Simulation summary

crystal	case	theory	remark	isotropic ¹⁷⁷Hf hyperfine coupling a [MHz]	axial ¹⁷⁷Hf hyperfine coupling b (A∥ = a + 2b) [MHz]
monoclinic HfO2	Ta–La complex (Ta_Hf–La_Hf), charge +1, spin 1/2, about C1 symmetry, nucleus: Hf with 7 O at 2.03 to 2.28 Å, 3.89 Å from the atom with the most spin	HSE06	the isotropic part lacks core polarization	2.64	2.87